Calculated properties

Calculations on the N-P pair (interstitial N and P on Ru's site) in Ru in P63/mmc (96-site supercell, 4.45 Å apart, sharing 1 host neighbour, N beside 6 Ru) with r²SCAN (remark: not checked against measurements; the interaction reaches far, so further shells and periodic images may matter) yield an E_bind (> 0 attractive, < 0 repulsive) of 0.149 eV.
With RPBE on rescaled r2SCAN geometries, we obtain for the Rh-F pair (Rh on Cu's site and F on Cu's site) in Cu (copper) in Fm-3m (108-site supercell, 4.02 Å apart on lattice sites 3.57 Å apart, no shared host neighbours) (remark: the same calculation in r2SCAN missed its lab check on indium's pairs in Cu and Ag) an E_bind (> 0 attractive, < 0 repulsive) of 0.006 eV.